Calculated properties

formula	case	functional	Bader charge of one Hf atom 4.4 Å from the defect center [e]	Bader charge of one Hf atom 4.8 Å from the defect center [e]
monoclinic hafnium dioxide	Cuᵢ center, charge state -1	r2SCAN	2.63	2.65